| crystal | space group | system | functional | remark | result |
|---|---|---|---|---|---|
| indium mononitride | - | lithium replacing indium, 1 in 18 | DFT-PBEsol | doubtful | net spin magnetic moment per cell 0.147 μ_B; largest local magnetic moment (spin contribution) 0.036 μ_B |
| La<sub>2</sub>VIr<sub>4</sub>Si<sub>3</sub> | No. 115 | germanium replacing silicon (5-fold site), 1 in 9 | vdW-DF2 | doubtful | net spin magnetic moment per cell 1.755 μ_B |
| Fr4AuCl3 | Cmmm | neutral Au vacancy, 32-atom cell | DFT-r2SCAN | - | net spin magnetic moment per cell 1 μ_B; largest local magnetic moment (spin contribution) 0.022 μ_B |
| Fe<sub>2</sub>ZrO<sub>5</sub> | No. 63 | neutral zirconium-on-iron antisite, 48-atom cell | DFT-PBEsol | doubtful: the moment doesn't fit the electron count, so bands are partly filled on this k-mesh | net spin magnetic moment per cell 4.529 μ_B; largest local magnetic moment (spin contribution) 3.689 μ_B |
| In<sub>8</sub>N<sub>3</sub>P<sub>2</sub>As<sub>3</sub> | No. 6 | neutral phosphorus vacancy defect (site 2 of 2), 32-atom cell | r²SCAN+D3(BJ)-ATM | doubtful: the moment doesn't fit the electron count, so bands are partly filled on this k-mesh | net spin magnetic moment per cell 0.616 μ_B; largest local magnetic moment (spin contribution) 0.036 μ_B |
| ZrCl2I2 | P2/c | Se substituting for Cl, 1 in 12 | DFT (LDA) | - | net spin magnetic moment per cell 1 μ_B; largest local magnetic moment (spin contribution) 0.220 μ_B |
| MnGa2S3Te | P1 | neutral Ga vacancy (site 1 of 2), 35-atom cell | DFT-PBEsol | - | net spin magnetic moment per cell 24 μ_B; largest local magnetic moment (spin contribution) 4.108 μ_B |
| LuH2O2Cl | P21/m | neutral Cl vacancy, 24-atom cell | DFT-r2SCAN | - | net spin magnetic moment per cell 1 μ_B; largest local magnetic moment (spin contribution) 0.055 μ_B |